Calculated properties

Compound & Symmetry & Method & Average volume per atom [A^3/atom] \\
\hline
intermetallic Nb$_2$MoAl & P4$_2$/mmc, tetragonal & r2SCAN & 16.6 \\